Computed values

| Formula | Symmetry | Theory | Calculated bandgap [eV] |
|---|---|---|---|
| tetragonal BiNpTe | I4/mmm | r2SCAN+rVV10 | 0.00 |
| monoclinic Ac<sub>4</sub>BiO<sub>4</sub>Br | C2/m | HSE06 | 0.54 |
| CsInS2 | R-3m | HSE06 | 2.94 |
| tetragonal CaLa<sub>2</sub>P<sub>2</sub> | I4/mmm | r²SCAN | 0.00 |
| rhombohedral CaAc<sub>2</sub>GeO<sub>6</sub> | R-3 | HSE06 | 6.04 |
| orthorhombic In<sub>2</sub>SiTe<sub>5</sub> | Imm2 | r²SCAN | 0.27 |
| hexagonal Ba<sub>2</sub>PtAlSi<sub>2</sub> | P-6m2 | r²SCAN | 0.00 |
| KCuNiF6 | P42/mmc | r2SCAN+U | 0.86 |
| CaAlTaO5 | C2/c | r²SCAN | 4.48 |
| hexagonal LiYSi | P-62m | PBE | 0.00 |
| Ba2BiRhN2 | P4/mmm | HSE06 | 0.00 |
| tetragonal KNa<sub>2</sub>PO<sub>4</sub> | I-42m | DD-r2SCANH | 8.92 |